formula	symmetry	system	functional	remark	result	observed
Sn2Al3RhY3	P-62m, no. 189	(10-10) surface plane, t_film = 12.4 Å	r²SCAN	-	work function 3.4 eV	-
Ga2Zn3Si3N8	Cmm2, no. 35	-	B1WC	-	calculated widest gap near the Fermi level 1.637 eV; calculated gap between filled and empty levels 1.637 eV	-
Ag2Pd5Sc	I4/mmm, no. 139	(100) surface plane, t_film = 4.0 Å	WC	-	density of states within about 0.2 eV of the Fermi level 0.435 states/eV per atom	-
ZrCrCN	R3m, no. 160	neutral vacancy on the Zr sublattice (VZr), 28-atom host supercell	PBEsol+DMFT	not the ground state	largest lasting moment of a d shell in the paramagnet 2.602 μB; largest instantaneous moment of a d shell 2.966 μB	-
In3NiPt2La3	P31m, no. 157	neutral Ni on the Pt site (NiPt), 27-atom host supercell	r2SCAN+rVV10	-	density of states within about 0.4 eV of the Fermi level 0.650 states/eV per atom	-
PtIr3	P4/mmm, no. 123	-	HSE06	-	density of states within about 0.4 eV of the Fermi level 0.827 states/eV per atom	-
NiRhSi2	P4mm, no. 99	-	PBEsol+DMFT	-	largest lasting moment of a d shell in the paramagnet 0.032 μB; largest instantaneous moment of a d shell 1.137 μB	-
Mn2CaNP	Cmcm, no. 63	(100) surface plane, t_film = 5.3 Å	HSE06	-	work function 3.3 eV	-
Cu2RuY8	C2/m, no. 12	-	PBEsol	-	formation energy -0.2 eV/atom	-
SnSSe	-	substitutional Bi impurity at the S site (BiS) in a sheet, site fraction 1/12	HSE06	doubtful	electron affinity 5.4 eV	-
ScPd4Au3	I4/mmm	(100) surface, 10.2 Å film	HISS	doubtful: it includes the strain energy of another functional's geometry	surface energy 1.3 J/m2	-
Hf4AlP	P4/mcc	-	PBEsol	without LO-TO splitting	highest zone-center phonon 410 cm-1	-
K2HOBr	P21/m, no. 11	-	HISS	-	calculated band gap 5.8 eV	-
RhRu5	R32, no. 155	-	HISS	-	calculated band gap 0.0 eV	-
MoGaO4F	P4/nmm, no. 129	(100) surface plane, t_film = 13.6 Å	r²SCAN	-	ionization potential 8.4 eV	-
La5Mg4Ca	P4/mmm, no. 123	-	PBEsol	without LO-TO splitting	highest zone-center phonon 207 cm-1	-
Ti4MoRu3	P4/mmm	neutral Ru-on-Ti antisite (next to 4 Mo and 4 Ru), 32-atom cell, from the pure elements	HSE06	doubtful: it includes the strain energy of another functional's geometry	formation energy 0.6 eV	-
TiCs2F4Cl2	C2/m, no. 12	substitutional S impurity at the Cl site (SCl), site fraction 1/8	r2SCAN0	doubtful	calculated widest gap near the Fermi level 3.181 eV	-
Sn4AuNi	P4/mmm, no. 123	(101) surface plane, t_film = 3.7 Å	PET-OMat-S (machine-learned potential)	-	surface energy 0.4 J/m2	-
CdMgSSe	P3m1, no. 156	(11-20) surface plane, t_film = 8.3 Å	r²SCAN	-	surface energy 0.5 J/m2	-
AgPd6Mn2	C2/m, no. 12	-	r²SCAN	not the ground state	density of states within about 0.2 eV of the Fermi level 0.460 states/eV per atom; spin polarisation near the Fermi level -20.74 %; largest spin moment on one atom 4.329 μB	-
γ-Si3N4	Fd-3m	-	PBEsol	-	electron effective mass 0.38 m_e	Si3N4 (amorphous): electron mass 0.5 m_e (film, approximate value)
Sn4S6SeTe	R3m, no. 160	neutral native Te interstitial (Te_i), 24-atom cell, chemical potentials of the pure elements	r²SCAN	doubtful	formation energy 1.9 eV	-
Zn5Cd2S6Se	R3m, no. 160	neutral vacancy on the S sublattice (VS) (site 1 of 6), 42-atom cell, chemical potentials of the pure elements	LDA	doubtful: it includes the strain energy of another functional's geometry	formation energy 5.1 eV	-
Sn4Rh6La	P-6m2, no. 187	-	PBEsol	-	density of states within about 0.4 eV of the Fermi level 0.489 states/eV per atom	-
β-MgMoO4	C2/m	Ga substituting for Mg (site 1 of 2), 1 in 8	r²SCAN	-	net spin moment of the cell 1 μB; largest spin moment on one atom 0.110 μB	-
CoIr2Ru	P4/mmm, no. 123	-	PBEsol+DMFT	-	largest lasting moment of a d shell in the paramagnet 0.525 μB; largest instantaneous moment of a d shell 1.579 μB; mass enhancement of the quasiparticles 1.419	-
lithium azide	R-3m, no. 166	(11-20) surface plane, t_film = 8.1 Å	MACE-MPA-0 (machine-learned potential)	-	surface energy 0.3 J/m2	-
VK2Br6	C2/m, no. 12	(110) surface plane, t_film = 11.7 Å	r2SCAN+SOC	-	magnetic moment 0.1 μB/atom	-
Ag2Rb4As2SeS7	P1, no. 1	pair arrangement: intermediate	AM05	-	calculated widest gap near the Fermi level 1.467 eV; calculated gap between filled and empty levels 1.467 eV	-
SnPt3La2Si4	C222, no. 21	-	r²SCAN	-	density of states within about 0.4 eV of the Fermi level 0.283 states/eV per atom	-
Mo3S3SeTe2	Cm, no. 8	free-standing 2D crystal, N = 2 layers	HSE06+D3	-	mean distance to the nearest neighbour 2.465 Å; height between the outermost atoms 10.39 Å; mean spacing of the layers 6.773 Å	-